Calculated properties

Crystal	Case	Method	Remark	Result
gaseous NiOF	name: fluorooxonickel	binary-encounter-Bethe (BEB) theory on G0W0 levels//ωB97X-D3(BJ)	not checked against measurements	peak total electron-impact ionization cross section 6.14 Å²; electron energy at the peak of the ionization cross section 122 eV
CN adlayer on the Rh(100) surface	lateral cell area: 1.16 nm²	optB88-vdW//rev-vdW-DF2	-	mean formation energy per adsorbate (13.8 per nm², against CH4(g), NH3(g) and H2(g)) 3.08 eV
Ir(111) (clean surface)	P atom (bonded to 3 Cl, and to Ir of the surface) of intact adsorbed PCl3, adsorbed at a surface density of 0.98 × 10¹⁴ per cm²	PBEsol ΔSCF on r2SCAN+rVV10 geometries	not checked against measurements; at best metastable, as a reacted form is lower	core-level P 2p3/2 binding-energy shift (relative to P bonded to 3 Cl in gaseous PCl3, after adding the adsorbate-free surface's work function) -1.85 eV
a-InGaZnO (In:Ga:Zn = 1:1:2)	Zn atom (neighbours O at 1.93, 1.96, 2.01 and 2.01 Å; nearest metal Zn at 2.68 Å; 3.13 Å from the defect) at an O vacancy holding one H (charge 0; as H on metal; the missing O was bonded to 1 In and 2 Zn; nearest metals Zn at 1.7 Å, Zn at 2.0 Å, In at 2.3 Å, Zn at 3.0 Å and Zn at 3.1 Å)	LAK on r2SCAN geometries	not checked against measurements; a learned potential made the glass; the isotropic part lacks core polarization; this form is never the stable one in HSE06	isotropic ⁶⁷Zn hyperfine coupling 3.6 MHz; principal ⁶⁷Zn hyperfine value (smallest in size) 2.9 MHz; principal ⁶⁷Zn hyperfine value (middle in size) 3.2 MHz; principal ⁶⁷Zn hyperfine value (largest in size) 4.6 MHz